Computed values

PBEsol on rescaled r2SCAN geometries gives a free-standing [100] NW (diameter 0.96 nm) of purple plague (Fm-3m, no. 225) (24 atoms per unit cell, composition Al₁₆Au₈, T = 300 K, transport along the wire axis) (remark: not checked against measurements) a ballistic conductance of 4.56 G₀, a ballistic conductance normalised to cross-sectional area of 0.491 ×10¹⁵ S/m², a per-area ballistic conductance ratio (G/A)/(G/A)_bulk of 0.661 and a CRTA conductivity divided by the bulk value at identical τ of 0.381. PBEsol on rescaled r2SCAN geometries gives a free-standing 0.42 nm diameter [100] nanowire of Nb3Al (Pm-3n) (4 atoms per repeat, as AlNb3, 300 K, current along the wire) (remark: not checked against measurements) a ballistic conductance at E − E_F = -0.2 eV of 0.751 G₀, a ballistic conductance at E − E_F = -0.1 eV of 0.0247 G₀, a ballistic conductance at E − E_F = +0.1 eV of 0.0277 G₀ and a ballistic conductance at E − E_F = +0.2 eV of 0.799 G₀. RPBE on rescaled r2SCAN geometries predicts that a free-standing 0.64 nm diameter [110] nanowire of ScAl (Pm-3m) (8 atoms per repeat, as Al4Sc4, 300 K, current along the wire) (remark: not checked against measurements) has a ballistic conductance at E − E_F = -0.2 eV of 4.55 G₀, a ballistic conductance at E − E_F = -0.1 eV of 4.52 G₀, a ballistic conductance at E − E_F = +0.1 eV of 3.69 G₀ and a ballistic conductance at E − E_F = +0.2 eV of 3.32 G₀. RPBE on rescaled r2SCAN geometries predicts that a free-standing [110] NW (diameter 1.54 nm) of niobium (Im-3m, no. 229) (48 atoms per unit cell, T = 300 K, transport along the wire axis) (remark: not checked against measurements; functionals differ widely on its moments; its moments gain little, and may vanish with more k-points) has a ballistic conductance of 13.8 G₀, a ballistic conductance normalised to cross-sectional area of 0.563 ×10¹⁵ S/m², a per-area ballistic conductance ratio (G/A)/(G/A)_bulk of 0.307 and a CRTA conductivity divided by the bulk value at identical τ of 0.0984. PBEsol + non-self-consistent spin-orbit coupling on rescaled r2SCAN geometries predicts that a free-standing [0001] NW (diameter 0.47 nm) of tantalum disilicide (P6₂22, no. 180) (8 atoms per unit cell, composition Ta₃Si₅, T = 300 K, transport along the wire axis) (remark: not checked against measurements; very sensitive to the Fermi level) has a ballistic conductance of 1.92 G₀, a ballistic conductance normalised to cross-sectional area of 0.850 ×10¹⁵ S/m², a per-area ballistic conductance ratio (G/A)/(G/A)_bulk of 2.52 and a CRTA conductivity divided by the bulk value at identical τ of 1.56. RPBE on rescaled r2SCAN geometries gives a free-standing [100] NW (diameter 1.29 nm) of titanium trialuminide (I4/mmm, no. 139) (D022, Al₂₄Ti₈ per repeat unit (32 atoms), T = 300 K, conduction along the nanowire axis) (remark: not checked against measurements) a ballistic conductance of 6.15 G₀, a ballistic conductance normalised to cross-sectional area of 0.355 ×10¹⁵ S/m², a per-area ballistic conductance ratio (G/A)/(G/A)_bulk of 0.661, a CRTA conductivity divided by the bulk value at identical τ of 0.271 and a percentage of ballistic conductance carried by majority-spin electrons of 50 %. PBEsol + non-self-consistent spin-orbit coupling on rescaled r2SCAN geometries predicts that a free-standing 1.02 nm diameter [0001] nanowire of Ta2N (P-3m1) (30 atoms per repeat, as Ta20N10, 300 K, current along the wire) (remark: not checked against measurements; functionals differ widely on its moments; run without spin, though it may be magnetic) has a ballistic conductance of 2.67 G₀, a ballistic conductance normalised to cross-sectional area of 0.255 ×10¹⁵ S/m², a per-area ballistic conductance ratio (G/A)/(G/A)_bulk of 0.297 and a CRTA conductivity divided by the bulk value at identical τ of 0.0355. RPBE on rescaled r2SCAN geometries predicts that a free-standing [110] NW (diameter 0.48 nm) of zirconium trialuminide (I4/mmm, no. 139) (D0₂₃ structure, repeat unit Al₄Zr₂ (6 atoms), 300 K, transport along the nanowire axis) (remark: not checked against measurements; very sensitive to the Fermi level) has a ballistic conductance of 1.44 G₀, a ballistic conductance normalised to cross-sectional area of 0.600 ×10¹⁵ S/m², a per-area ballistic conductance ratio (G/A)/(G/A)_bulk of 1.42, a CRTA conductivity divided by the bulk value at identical τ of 0.639 and a percentage of ballistic conductance carried by majority-spin electrons of 39 %. PBEsol + non-self-consistent spin-orbit coupling on rescaled r2SCAN geometries predicts that a free-standing [001] NW (diameter 1.54 nm) of hafnium disilicide (Cmcm, no. 63) (42 atoms per unit cell, composition Hf₁₄Si₂₈, T = 300 K, transport along the wire axis) (remark: not checked against measurements; partly reconstructed from the ideal cut) has a ballistic conductance of 5.58 G₀, a ballistic conductance normalised to cross-sectional area of 0.234 ×10¹⁵ S/m², a per-area ballistic conductance ratio (G/A)/(G/A)_bulk of 0.563 and a CRTA conductivity divided by the bulk value at identical τ of 0.280. RPBE on rescaled PBEsol geometries gives a free-standing [110] NW (diameter 1.91 nm) of cobalt aluminide (Pm-3m, no. 221) (102 atoms per unit cell, composition Al₅₁Co₅₁, T = 300 K, transport along the wire axis) (remark: not checked against measurements; the k-mesh may miscount a channel) a ballistic conductance at E − E_F = -0.2 eV of 13.4 G₀, a ballistic conductance at E − E_F = -0.1 eV of 13.0 G₀, a ballistic conductance at E − E_F = +0.1 eV of 11.9 G₀ and a ballistic conductance at E − E_F = +0.2 eV of 12.6 G₀.